[ωB97M-V//ωB97X-D3(BJ)] gaseous OsCp, name: (cyclopentadienyl)osmium (remark: a structure keeps a stray imaginary mode; a ground state's spin is unsure): anion relaxation energy (E_relaxed − E_neutral geometry) = -0.08 eV
[ωB97M-V//ωB97X-D3(BJ)] gaseous PtO(OH), name: hydroxooxoplatinum: anion relaxation energy (E_relaxed − E_neutral geometry) = -0.48 eV